Co2Y3 (space group Pnnm) | r2SCAN | mass per unit volume 5.50 g/cm³ [experimental value: density 5.58 g/cm³ (single crystal, X-ray density, X-ray diffraction)]
CeGe4Ni9 (space group I4/mcm) | r2SCAN | mass per unit volume 8.77 g/cm³
AgZr8 (space group I4/mmm) | r2SCAN | mass per unit volume 6.92 g/cm³
Au9Ca2Zn3 (space group C222) | r2SCAN | mass per unit volume 13.1 g/cm³
Cu2GaPd4Y (space group R-3m) | r2SCAN (remark: elastically unstable) | mass per unit volume 9.58 g/cm³
AgBaSn2Zn (space group I-4m2) | r2SCAN | mass per unit volume 6.87 g/cm³
AsSe2 (space group C2/m) | r²SCAN+rVV10 | mass per unit volume 5.04 g/cm³
iridium (Ir) (space group P42/mnm) | r2SCAN | mass per unit volume 22.1 g/cm³ [experimental value: Ir (fcc, Fm-3m): density 22.4 g/cm³ (293 K)]